Simulation summary

reaction Ru(C6H6)(tmm)* → Ru(CH2C(CH)CH2)(C6H6)* + H* on Ru(0001) precovered with 7.5 NH per nm², 1.59 nm² cell, tmm: trimethylenemethane
functional: harmonic transition-state theory on rev-vdW-DF2
remark: this method missed its lab check on clean surfaces' barriers; the layer has a lower arrangement that the search missed; any barrier to entering the layer is left out; may be too fast, as any rise to the separated fragments isn't counted
log10 of the unblocked reaction probability per gas-surface encounter at 300 °C (no blocking by the layer): -1.8

dissociation step *RhCl(CO)2 → *RhCl(CO) + *CO on Al/Rh(111) with 11.9 Al atoms per nm² already on the surface, 1.01 nm² cell
functional: harmonic transition-state theory on RPBE//rev-vdW-DF2
remark: the search may have missed a lower arrangement of the layer; may be too fast, as any rise to the separated fragments isn't counted
reactive sticking coefficient at 300 °C (log10): 0.0